First-principles data

1. Zn3Be2Te5 (C2): DFT (r2SCAN) density-of-states mass of the electrons 0.685 mₑ, electron mass in the lightest direction 0.27 mₑ, electron mass in the heaviest direction 1.22 mₑ, electrons' distance to the next band at their edge 0.41 eV, density-of-states mass of the holes 1.134 mₑ, hole mass in the lightest direction 0.465 mₑ
2. MnCs$_{2}$Te$_{2}$ (Ibam): r2SCAN+rVV10 density-of-states mass of the electrons 1.10 mₑ, electron mass in the lightest direction 0.72 mₑ, electron mass in the heaviest direction 1.81 mₑ, electrons' distance to the next band at their edge 0.28 eV, density-of-states mass of the holes 6.53 mₑ, hole mass in the lightest direction 2.87 mₑ
3. Sn$_{3}$B$_{2}$O$_{6}$ (R$\bar{3}$c): r2SCAN+rVV10 density-of-states mass of the electrons 7.01 mₑ, electron mass in the lightest direction 1.63 mₑ, electron mass in the heaviest direction 2.65 mₑ, electrons' distance to the next band at their edge 0.00 eV, density-of-states mass of the holes 5.15 mₑ, hole mass in the lightest direction 2.70 mₑ
4. calcite-type GaBO$_{3}$: DFT (r2SCAN) density-of-states mass of the electrons 0.66 mₑ, electron mass in the lightest direction 0.45 mₑ, electron mass in the heaviest direction 1.48 mₑ, electrons' distance to the next band at their edge 2.26 eV, density-of-states mass of the holes 9.99 mₑ, hole mass in the lightest direction 2.09 mₑ
5. LuYB$_{2}$O$_{6}$ (R$\bar{3}$): DFT (r2SCAN) density-of-states mass of the electrons 2.61 mₑ, electron mass in the lightest direction 1.18 mₑ, electron mass in the heaviest direction 1.18 mₑ, electrons' distance to the next band at their edge 0.60 eV, density-of-states mass of the holes 4.09 mₑ, hole mass in the lightest direction 1.55 mₑ
6. GaPbBr$_{3}$ (R3c): DFT (r2SCAN) density-of-states mass of the electrons 4.173 mₑ, electron mass in the lightest direction 0.948 mₑ, electron mass in the heaviest direction 1.45 mₑ, electrons' distance to the next band at their edge 0.13 eV, density-of-states mass of the holes 1.48 mₑ, hole mass in the lightest direction 0.803 mₑ
7. NbS$_{2}$Br$_{2}$ (C2/m): r2SCAN+D4 density-of-states mass of the electrons 1.35 mₑ, electrons' least distance to the next band, among the states near their edge 0.47 eV, electron mass in the lightest direction 0.78 mₑ, electron mass in the heaviest direction 2.79 mₑ, electrons' distance to the next band at their edge 0.63 eV, density-of-states mass of the holes 5.08 mₑ
8. TlIn3I3Br (Pm): r2SCAN+rVV10 density-of-states mass of the electrons 0.43 mₑ, electron mass in the lightest direction 0.19 mₑ, electron mass in the heaviest direction 0.47 mₑ, electrons' distance to the next band at their edge 1.06 eV, density-of-states mass of the holes 0.81 mₑ, hole mass in the lightest direction 0.18 mₑ